Calculated properties

- hcp Hf (31-41) twin boundary: DFT-r2SCAN closest Hf-Hf approach 2.83 angstrom